| Crystal | Symmetry | System | Functional | Remark | Density of states N(E) averaged over approximately EF ± 0.2 eV [states/eV per atom] | Mean Fermi velocity ⟨vF⟩ [10⁵ m/s] | Spin polarization near the Fermi level [%] |
|---|---|---|---|---|---|---|---|
| CoCu | C2/m, No. 12 | +1.6% uniaxial strain along [100] | PBE | doubtful: the average over energy may be far from the value at the Fermi level itself, and can even change the other way | 1.030 | 2.522 | -67.63 |